Ge1 N3 Sc4 in P6_3/mmc | HSE | D(E) averaged from about 0.4 eV below to about 0.4 eV above E_F: 0.142 states/eV per atom | isotropic shear modulus μ (Hill approximation): 120.7 GPa | Hill-averaged Young's modulus: 290.4 GPa | second-order elastic constant C11: 331.5 GPa | second-order elastic constant C12: 90.38 GPa | second-order elastic constant C13: 74.28 GPa
manganese iron silicide (MnFeSi2) in P4/mmm, neutral antisite silicon on the iron sublattice, 32-atom host supercell | SCAN+rVV10 (remark: doubtful: a missing or small moment may come from starting with too little spin, or none) | D(E) averaged from about 0.4 eV below to about 0.4 eV above E_F: 0.577 states/eV per atom
LaAu4ZnAl2 intermetallic in R-3m | r²SCAN | D(E) averaged from about 0.4 eV below to about 0.4 eV above E_F: 0.378 states/eV per atom
zirconium titanium arsenide (Zr3TiAs4) in P3m1, neutral arsenic vacancy (site 1 of 4), 32-atom host supercell | mBEEF | D(E) averaged from about 0.4 eV below to about 0.4 eV above E_F: 0.467 states/eV per atom
TaNb5Co7 intermetallic in R3m, tin atom occupying a niobium lattice site (site 5 of 5), doped with 20% tin | TASK (remark: doubtful: the cells may be in different spin or electronic states, so their differences needn't come from the stated change) | D(E) averaged from about 0.4 eV below to about 0.4 eV above E_F: 0.974 states/eV per atom | total spin moment m_s of the cell: 11.99 μB
Pt5Zn3 in Cmmm | HSE | D(E) averaged from about 0.4 eV below to about 0.4 eV above E_F: 0.384 states/eV per atom | isotropic shear modulus μ (Hill approximation): 73.80 GPa | Hill-averaged Young's modulus: 197.8 GPa | Poisson's ratio (Voigt–Reuss–Hill average): 0.340
MgLaAgSi2 in I-4m2, neutral Ag-on-La antisite, 25-atom cell | MVS | D(E) averaged from about 0.4 eV below to about 0.4 eV above E_F: 0.272 states/eV per atom
CrIr intermetallic in P-6m2, rhodium atom occupying an iridium lattice site, 1 of 18 replaced | r2SCAN+rVV10 | D(E) averaged from about 0.4 eV below to about 0.4 eV above E_F: 0.888 states/eV per atom